Zr<sub>3</sub>SnN (space group Cmcm), Al incorporated on the Sn sublattice, 1/6 substitution | r2SCAN+SOC (remark: doubtful: it includes the strain energy of another functional's geometry) | substitution energy E<sub>sub</sub>: 0.17 eV
FeAl3Si2 (space group Pbcn), Mn substituting for Fe, 1 in 4 | r²SCAN | substitution energy E<sub>sub</sub>: 0.17 eV
Y<sub>2</sub>CdSe<sub>4</sub> (space group I4<sub>1</sub>/amd), P incorporated on the Se sublattice, 1/16 substitution | LDA (remark: doubtful: it includes the strain energy of another functional's geometry) | substitution energy E<sub>sub</sub>: 2.45 eV
V5S8 (space group C2/m), Rh substituting for S (site 1 of 3), 1 in 16 | TM (remark: doubtful: it includes the strain energy of another functional's geometry) | substitution energy E<sub>sub</sub>: 3.33 eV
BaRhCu<sub>2</sub> (space group R3m), Sr incorporated on the Ba sublattice, 1/8 substitution | r²SCAN | substitution energy E<sub>sub</sub>: -0.02 eV
Sr<sub>4</sub>Zn<sub>3</sub>Si (space group Pmm2), Al incorporated on the Zn sublattice (site 1 of 3), 1/12 substitution | GGA-PBEsol | substitution energy E<sub>sub</sub>: 0.09 eV
Zr2RuPt3Si4 (space group P-4m2), Nb substituting for Zr, 1 in 8 | SevenNet-0 (machine-learned potential) | substitution energy E<sub>sub</sub>: 1.63 eV
V<sub>3</sub>Mo<sub>8</sub> (space group C2/m), Cr incorporated on the vanadium sublattice (site 2 of 2), 1/9 substitution | HSE (remark: doubtful: it includes the strain energy of another functional's geometry) | substitution energy E<sub>sub</sub>: 1.65 eV
CdSiP2 (space group I-42d), Br substituting for P, 1 in 16 | r2SCAN+D3(BJ)-ATM+SOC (remark: doubtful: it includes the strain energy of another functional's geometry) | substitution energy E<sub>sub</sub>: 1.60 eV
Rb<sub>4</sub>In<sub>2</sub>S<sub>5</sub> (space group P-1), Hg incorporated on the In sublattice (site 2 of 2), 1/8 substitution | HSE (remark: doubtful: it includes the strain energy of another functional's geometry) | substitution energy E<sub>sub</sub>: 2.87 eV
Hf<sub>4</sub>GeC<sub>2</sub>Bi (space group P-6m2), Si incorporated on the Ge sublattice, 1/4 substitution | HSE | substitution energy E<sub>sub</sub>: 0.23 eV
Sr<sub>2</sub>Ag<sub>4</sub>SnGe<sub>3</sub> (space group C222), Pb incorporated on the Ag sublattice (site 1 of 3), 1/12 substitution | GGA-PBEsol (remark: doubtful) | substitution energy E<sub>sub</sub>: 0.26 eV
Ga<sub>5</sub>Al<sub>2</sub>Sb<sub>7</sub> (space group I-4m2), Ge incorporated on the Sb sublattice (site 4 of 4), 1/14 substitution | PET-OMAD-S+D3(BJ) (machine-learned potential) | substitution energy E<sub>sub</sub>: 0.51 eV
Y<sub>2</sub>CoNi<sub>3</sub>As<sub>4</sub> (space group C222), Sb incorporated on the As sublattice (site 3 of 3), 1/12 substitution | r2SCAN+rVV10 (remark: doubtful: it includes the strain energy of another functional's geometry) | substitution energy E<sub>sub</sub>: 0.68 eV
Cu<sub>3</sub>NbSeTe<sub>3</sub> (space group R3m), P incorporated on the Se sublattice, 1/4 substitution | MACE-MPA-0 (machine-learned potential) | substitution energy E<sub>sub</sub>: 1.19 eV
Ba<sub>2</sub>CuO<sub>3</sub> (space group Immm), Ge incorporated on the Cu sublattice, 1/5 substitution | GGA-PBEsol | substitution energy E<sub>sub</sub>: -1.01 eV